{"compound": "B1 ScAs", "method": "HSE06", "electronic density of states near the Fermi level (within about 0.2 eV) [states/eV per atom]": 0.084}